Calculated properties

Compound  Symmetry  Case  Theory  Remark  Result
Se on Sn's site in free-standing monolayer SnSe (puckered)  -  -  DFT-HSE06  -  thermodynamically stable charge state with the Fermi level at mid-gap -2 e; most positive stable charge state 0.00 e; smallest stable q (signed) -2 e
amorphous SiO2 surface with an OH density of 4.1 nm⁻²  -  reaction [C2H5O]* + MoF6 → F* + [C2H5O]MoF5 at a full inhibitor layer of ethanol (bound by EtOH + OH* → C2H5O* + H2O; 3.4 per nm²), 1.45 nm² surface unit cell, gas-phase pressure of 10 Pa  transition-state theory on r2SCAN+rVV10  not checked against measurements; one patch of a glass that a learned potential made; the slab has a lower form; with estimated vibrations  Arrhenius activation energy for reaction from the adsorbed state (400 °C) 0.78 eV; lg(A/s⁻¹) for the forward reaction of the adsorbed reactant, T = 400 °C 11.3; log10 of the rate constant from the adsorbed state in s⁻¹ at 400 °C 5.4; log10 of the backward rate constant (s⁻¹) at 400 °C 1.7; log10 of the reaction probability per impingement at T = 400 °C -7.8
gas-phase dissociative ionization e⁻ + SiH(NHtBu) → SiH⁺ + NHtBu + 2 e⁻  -  -  r2SCAN-D4//ωB97X-D3(BJ)  not checked against measurements  thermochemical threshold at 0 K 12.34 eV
amorphous In-Ga oxide (In:Ga = 1:2)  -  In atom (bonded to 6 O; 3.95 Å from the defect) at interstitial H (charge -1; as H on metal; nearest metals In at 1.8 Å, Ga at 2.1 Å, Ga at 3.1 Å, Ga at 3.4 Å and Ga at 3.7 Å)  HSE06 on r2SCAN geometries  such values missed their lab check, which had only other elements; a learned potential made the glass; usually not the lowest form at this charge  ¹¹⁵In NQCC (C_Q) 97 MHz
InGaZnO4 (amorphous)  -  O atom (bonded to 2 In and 2 Ga; 2.79 Å from the defect) at an O vacancy (charge +2; the missing O was bonded to 1 In, 1 Ga and 1 Zn; nearest metals Ga at 2.3 Å, In at 2.5 Å, Zn at 2.7 Å, Ga at 2.7 Å and Ga at 3.2 Å)  LAK on r2SCAN geometries  such values missed their lab check; a learned potential made the glass  C_Q(¹⁷O) -3.31 MHz
decomposition of adsorbed HCOOH to adsorbed HCO and adsorbed OH on the Ru(10-15) surface  -  -  harmonic transition-state theory on r2SCAN+rVV10//rev-vdW-DF2  the same calculation in rev-vdW-DF2 missed its lab check on barriers  log10 of the rate constant of the forward reaction in s⁻¹ at 200 °C 8.6; log10 of the rate constant of the forward reaction in s⁻¹ at 300 °C 9.4; log10 of the rate constant of the forward reaction in s⁻¹ at 400 °C 10.0; log10 of the site-normalized backward rate constant in s⁻¹ at unit coverages, 300 °C -1.7; log10 of the reactive sticking probability at 300 °C 0.0
amorphous InGaZnO_x (In/Ga/Zn molar ratio 4/1/1)  -  O atom (neighbours Ga at 1.84 Å (which has 4 O), Zn at 1.87 Å (4 O), In at 2.15 Å (5 O)), quenched, defect-free, sample ID 4, 1 eV broadening applied, energy calibrant: measured ZnO peak  LAK with a full core hole on r2SCAN geometries  not checked against measurements; a learned potential made the glass  O K-edge XAS peak cross-section (1st of 4 peaks) 1.07 Mb; oxygen K-edge photoabsorption cross section at peak 2 of 4 0.85 Mb; oxygen K-edge X-ray absorption cross section at peak 3 of 4 0.56 Mb; σ_peak (O K-edge, peak 4 of 4) 0.46 Mb
nickel monoaluminide (NiAl)  Pm-3m, #221  O trapped at a vacancy of Ni, 4 Al and 1 Ni around the O atom, energy to form the vacancy counted, O2 gas as the O source, removed Ni placed in a pure Ni reservoir  r2SCAN+rVV10 on rescaled r2SCAN geometries  not checked against measurements  dissolution energy neglecting zero-point vibrations -1.05 eV; zero-point-corrected dissolution energy (zero-point term from r²SCAN) -1.03 eV